[PBEsol] Heusler Co2MnGa (Fm-3m), Al substituting for Mn, 1 in 8: lattice constant a = 5.637 Å, mean distance from the doped site to its 8 nearest neighbours = 2.448 Å, change in volume per atom = 0.220 %
[r²SCAN] Al6C3N2 (R-3m), Si substituting for Al (next to 1 C and 3 N), 1 in 24: lattice constant a = 3.252 Å, lattice constant c = 40.03 Å, mean distance from the doped site to its 4 nearest neighbours = 1.859 Å, change in volume per atom = -0.836 %
[HSE06] tin(IV) sulfide (SnS2) (#227): lattice constant a = 10.42 Å
[HSE06] Mg2SiO4 (Cmc21), Mn substituting for Mg (6-fold site), 1 in 12: lattice constant a = 2.764 Å, lattice constant b = 9.429 Å, lattice constant c = 9.387 Å, mean distance from the doped site to its 6 nearest neighbours = 2.126 Å, change in volume per atom = 1.093 %
[PBEsol] TlC4O2F2 (#2), P dopant on an O site (P_{O}) (site 2 of 2), 12.5% P: lattice constant a = 3.880 Å, lattice constant b = 7.000 Å, lattice constant c = 10.15 Å, mean distance from the doped site to its nearest neighbour = 1.775 Å, change in volume per atom = 5.546 %
[r²SCAN] ZnMg3Si2O8 (#164), In dopant on a Si site (In_{Si}), 1 in 6: lattice constant a = 5.934 Å, lattice constant c = 4.885 Å, mean distance from the doped site to its 4 nearest neighbours = 2.040 Å, change in volume per atom = 2.360 %
[r²SCAN] LuYO3 (#148): lattice constant a = 5.705 Å, lattice constant c = 14.97 Å
[PBEsol] AlPt3Ca2Si4 (#21), Ir dopant on a Pt site (Ir_{Pt}) (4-fold site), 1 in 9: lattice constant a = 5.756 Å, lattice constant b = 5.779 Å, lattice constant c = 10.33 Å, mean distance from the doped site to its 4 nearest neighbours = 2.467 Å, change in volume per atom = -0.377 %